DFT results

r2SCAN molecular dynamics gives the recoil ejection of Cl from the surface of molybdenum (110) (clean starting surface, added chlorine coverage 1.2 nm⁻²) (single trajectory, topmost Cl bonded to 3 Mo atoms of the slab and given 4.639 eV of kinetic energy along the outward normal, 0.84 nm² supercell, T = 0 K) a spin moment inside the atomic spheres of the chlorine at 10.36 fs of 0.00 Bohr magnetons, a spin moment inside the atomic spheres of the chlorine at 22.64 fs of 0.00 Bohr magnetons, a spin moment inside the atomic spheres of the chlorine at 37.2 fs of 0.00 Bohr magnetons, a spin moment inside the atomic spheres of the chlorine at 51.69 fs of 0.00 Bohr magnetons, a spin moment inside the atomic spheres of the chlorine at 72.54 fs of 0.00 Bohr magnetons and a spin moment inside the atomic spheres of the chlorine at 97.24 fs of 0.00 Bohr magnetons.